DFT results

beta-Si3N4 in P63/m, Al on Si's site next to interstitial O, charge +1, spin 1, about C1 symmetry, nucleus: Si with 4 N at 1.71 to 1.77 Å, 1.77 Å from the atom with the most spin; hybrid DFT (HSE06); net spin within the atom's Voronoi cell: 0.001 electrons; local s-channel spin population (PAW-sphere projection): -0.003 electrons; p contribution to the site's PAW-sphere spin magnetisation: -0.006 electrons; N_d↑ − N_d↓ in the atom's PAW sphere: 0.005 electrons
isolated system of one neutral neon atom and one neutral potassium atom, lowest electronic state found, classical scattering by the repulsive part of the potential, by centre-of-mass energy; scalar-relativistic LDA (remark: not checked against measurements); elastic momentum-transfer cross section Q_m at 100 eV: 2.56 Å²; elastic momentum-transfer cross section Q_m at 300 eV: 1.37 Å²; elastic momentum-transfer cross section Q_m at 1000 eV: 0.639 Å²; elastic momentum-transfer cross section Q_m at 3000 eV: 0.256 Å²
the gas-phase dissociative electron attachment e⁻ + BBrI2 → BI2⁻ + Br; ωB97M-V//ωB97X-D3(BJ) (remark: not checked against measurements); thermochemical onset at 0 K: 2.23 eV
gas-phase reaction MoOCl3 + SiH4 → Mo(O)HCl2 + SiH3Cl; r2SCAN-D4//PBE0-D3(BJ) (remark: not checked against measurements); ΔH‡ (298 K), one step, relative to separated reactants: 51.1 kJ/mol